First-principles data

According to mTASK, PtZrSe3Te [Pm] (+1.5% uniaxial strain along [001], other dimensions held) has a calculated band gap Eg of 0.2 eV.